| Compound | System | Method | Remark | d(P–O) between the attacked and leaving atoms [Å] | P–O distance (attacked atom to the molecule's O) [Å] | Distance between the O of the molecule and the transferred H [Å] | d(O_leaving–H_transferred) [Å] |
|---|---|---|---|---|---|---|---|
| BPSG (Si28B6P4O75 model, Si:B:P = 14:3:2) | reaction P-O + CH3OH → P-OCH3 + H-O of one molecule with one P-O bond, post-reaction structure for one representative 1.59 Å bond, target P linked to 4 O, leaving-group O linked to 1 P and 1 Si at 129° to that bond | r²SCAN+rVV10 | the glass is a bond-switching model | 3.49 | 1.57 | 4.69 | 0.97 |